Calculated properties

r2SCAN meta-GGA predicts that CoNiSi4 (space group Pmmn) has a density of states within about 0.4 eV of the Fermi level of 0.177 states/eV per atom.

rev-vdW-DF2 predicts that S1 Sn1 Te1 (space group Pmna) has an energy of formation of -0.24 eV per atom.

r2SCAN meta-GGA predicts that B2 Bi5 Ga2 In1 (space group R3m) (+3.6% equibiaxial strain in (0001)) has a lattice constant a of 4.434 Å, a lattice constant c of 53.13 Å, a density of 7.273 g/cm³, a mean distance to the nearest neighbour of 2.585 Å, a shortest distance from In to its first shell of neighbours of 2.866 Å and a longest distance from In to its first shell of neighbours of 2.912 Å.

rev-vdW-DF2 gives ordered In0.875Ga0.125Se0.5S0.5 (space group P3m1) (P = 1 GPa) a mean electron mass of 0.10 electron masses.

AM05 gives Ag1 Cs1 S3 U1 (space group Cmcm) a net moment of 0.33 μB per atom.

DFT-LDA predicts that Ni4 Pt1 Sr1 (space group P-6m2) has a density of states within about 0.2 eV of the Fermi level of 1.376 states/eV per atom, a spin polarisation near the Fermi level of -19.08 % and a largest spin moment on one atom of 0.276 μB.

DFT (PBEsol) predicts that orthorhombic cadmium stannate has a bulk modulus of 150 GPa.

r2SCAN meta-GGA gives C2 Co1 Gd1 (space group Cc) a lowest optical phonon at the zone centre (negative if imaginary) of 100.3 cm⁻¹.

HSE06 hybrid DFT gives Ge2 Ir1 La1 Mg1 (space group I-4m2) (uniaxially strained by +3.6% along [001], zero transverse strain) a computed band gap of 0.00 eV.

MACE-MPA-0 (machine-learned potential) predicts that Co1 Ir1 La1 (space group Imma) (P = 10 GPa) has a lowest optical phonon at the zone centre (negative if imaginary) of 78.08 cm⁻¹.

HSE12 gives Ag3 Pt6 Rh1 (space group P3m1) a density of states within about 0.2 eV of the Fermi level of 0.423 states/eV per atom, a spin polarisation near the Fermi level of -27.53 % and a largest spin moment on one atom of 1.690 μB.

OFR2 gives Cu1 Mo1 Ru1 W1 (space group Pmm2) an energy of formation of 0.17 eV per atom.